First-principles data

compound, case, theory, remark, initial-state Ga 1s binding-energy shift (relative to its element's mean in the defect-free film) [eV], initial-state Ga 1s binding-energy shift (relative to the same atom without the defect) [eV]
non-crystalline In-Ga oxide of metal composition In:Ga = 1:5, "Ga atom (bonded to 5 O; 2.95 Å from the defect) at interstitial H (charge -1; as a hydroxyl; nearest metals Ga at 2.5 Å, In at 2.7 Å, Ga at 2.7 Å, Ga at 2.9 Å and Ga at 2.9 Å)", DFT (r2SCAN), "not checked against measurements; a learned potential made the glass; metals trap two of the electrons, and in HSE06 such forms are almost never as stable as charge +1; without the cell's charged background, about 0.2 eV higher per unit of positive charge; with the core hole its sign may differ", 0.12, 0.16